DFT results

## W2C in P-31m, Cl substituting for C (site 1 of 2), 1 in 9
DFT-PBEsol results
substitution energy: 5.55 eV

## ThOs$_{2}$B$_{2}$ in Fddd, Ba incorporated on the Th sublattice, 1 out of 6
DFT-PBEsol results
substitution energy: 2.01 eV

## In$_{2}$NAs in R3m, C incorporated on the N sublattice, at a (0001) biaxial strain of -2% (ordered structure's axes), site fraction 1/7
DFT-PBEsol results
substitution energy: 1.63 eV

## Ti$_{2}$TaNbRu$_{4}$ in P4/mmm, Bi incorporated on the Ta sublattice, 1 out of 4
r2SCAN+SOC results
remark: doubtful: it includes the strain energy of another functional's geometry
substitution energy: 2.26 eV

## Sn2Si3Ge5 in Cm, Al substituting for Sn (site 2 of 2), 1 in 6
AM05 results
remark: doubtful: it includes the strain energy of another functional's geometry
substitution energy: 0.00 eV

## Cs4AgAu3O4 in Fmm2, Pb substituting for Au (site 1 of 2), 1 in 9
DFT (r2SCAN) results
substitution energy: 0.71 eV

## Ta2NbWAl12 in Pmmm, Cd substituting for Al (site 1 of 6), 1 in 24
SevenNet-0 (machine-learned potential) results
substitution energy: 1.37 eV

## TiWTaC3 in I4mm, V substituting for Ta, 1 in 5
DFT-PBE results
substitution energy: 0.46 eV

## HgCd$_{2}$S$_{2}$Se in P3m1, In incorporated on the Cd sublattice (next to 1 S and 3 Se), 1 out of 8
DFT-PBEsol results
substitution energy: 0.34 eV

## HfTaCN in P1, Mo incorporated on the Hf sublattice (site 2 of 3), 1 out of 6
DFT-PBEsol results
substitution energy: 2.09 eV

## CaMgNi$_{4}$ in F-43m, Ag incorporated on the Mg sublattice, 1 out of 4
DFT-PBEsol results
substitution energy: 0.65 eV

## Cd$_{3}$Hg$_{3}$STe$_{5}$ in Cm, Au incorporated on the Hg sublattice (site 1 of 3), 1 out of 9
SevenNet-l3i5 (machine-learned potential) results
substitution energy: 0.37 eV

## AsSbSe$_{3}$ in Pnma, Mg incorporated on the Sb sublattice, 1 out of 8
r2SCAN+rVV10 results
remark: doubtful: it includes the strain energy of another functional's geometry
substitution energy: -1.37 eV

## SiGe11 in P3m1, Sb substituting for Si, 1 in 4
DFT-PBE results
remark: doubtful
substitution energy: 0.39 eV

## sulphotsumoite (Bi$_{3}$Te$_{2}$S), I incorporated on the S sublattice, 1 out of 6
r2SCAN+D3(BJ) results
substitution energy: 0.18 eV

## Ga$_{3}$AlN$_{2}$As$_{2}$ in P3m1, Mg incorporated on the Al sublattice, 1 out of 4
PET-OMat-S (machine-learned potential) results
substitution energy: 0.76 eV

## ZB gallium arsenide, B incorporated on the Ga sublattice, 1 out of 16
SCAN results
remark: doubtful: it includes the strain energy of another functional's geometry
substitution energy: 1.35 eV

## L12 ScPt$_{3}$ in Pm-3m, Y incorporated on the Sc sublattice, 1 out of 8
PET-OMat-S (machine-learned potential) results
substitution energy: 0.30 eV

## Zr3VC4 in Pm-3m, Ta substituting for V, 1 in 4
DFT (r2SCAN) results
substitution energy: -1.65 eV

## GeSi$_{2}$N$_{4}$ in Pm, In incorporated on the Si sublattice (site 4 of 4), 1 out of 8
PET-OMat-S (machine-learned potential) results
substitution energy: 4.96 eV

## rock-salt scandium phosphide in Fm-3m, Hf incorporated on the Sc sublattice, 1 out of 16
DFT-PBEsol results
substitution energy: -0.01 eV

## BaCaNb$_{2}$O$_{6}$ in P4mm, Sr incorporated on the Ca sublattice, 1 out of 4
PET-MAD-S 1.6 (machine-learned potential) results
substitution energy: -0.61 eV

## Zr$_{2}$Au in I4/mmm, Ag incorporated on the Au sublattice, 1 out of 9
DFT-PBE results
substitution energy: 0.91 eV

## InGaAl3As5 in R3m, rhombohedral, Sn_{In}, 1 out of 4
DFT-PBE results
substitution energy: 0.89 eV